Computed values

PBE gives half-Heusler CoMnTe an energy of formation of 0.0 eV per atom.
r²SCAN+rVV10 predicts that tetragonal GeReF8 (P4/mbm) has a largest atomic moment of 1.31 μB, a magnetisation of 0.00 T and a lead of parallel spins over the best other order of -69 meV per magnetic atom.
the learned potential PET-MAD, at its own relaxed structure and not DFT's gives monoclinic Mg2InSn2N5 (Cm) a volume in a learned potential, at its own relaxed structure of 11.46 Å³ per atom, a formation energy in a learned potential, at its own relaxed structures of -0.310 eV per atom and an energy above rivals in a learned potential, at its own relaxed structures of 110 meV per atom.
r²SCAN+U+rVV10 gives monoclinic NiHPO4·H2O (Cc) a density of 2.88 g/cm³.
HSE06 gives orthorhombic Cs2NaTaS4 (Fddd) a computed band gap of 3.8 eV.
r²SCAN+U gives Ca2CoO4 (Fd-3m) an energy of formation of -2.2 eV per atom.
r2SCAN predicts that CoHF3·H2O (P1) has a density of 3.25 g/cm³, an energy above competing phases of 60 meV/atom and a cohesive energy of 3.77 eV/atom.
r²SCAN+U predicts that tetragonal Fe2HF7 (I4_1md) has a net moment of 0.0 μB per atom.
r2SCAN predicts that rhombohedral lead metatantalate (R-3m) has an energy of formation of -2.8 eV per atom.
HSE06 predicts that tetragonal SmBi2O4I (P4/mmm) (remark: 4f levels left out) has a computed least direct gap of 2.66 eV.
PBE predicts that hexagonal WRuB4 (P-6m2) has a density of 9.79 g/cm³, an energy above competing phases of 4 meV/atom, a cohesive energy of 7.00 eV/atom and a states at Fermi level of 0.35 per eV per atom.
r2SCAN predicts that orthorhombic YCuO3 (Pnma) has a density of 5.92 g/cm³, an energy above competing phases of 31 meV/atom and a cohesive energy of 5.58 eV/atom.
r2SCAN predicts that trigonal MnOsAl (P3m1) has a density of 11.13 g/cm³, a cohesive energy of 5.35 eV/atom and a states at Fermi level of 0.25 per eV per atom.
HSE06 gives LuAgF4 (P21/m) a net moment of 0.0 μB per atom.
r2SCAN predicts that rhombohedral Be2AlB2 (R-3m) has a bulk modulus of 145 GPa.
HSE06 gives cubic NaLiAgSb (F-43m) a computed least direct gap of 0.55 eV, a density of 5.34 g/cm³ and an energy above competing phases of 25 meV/atom.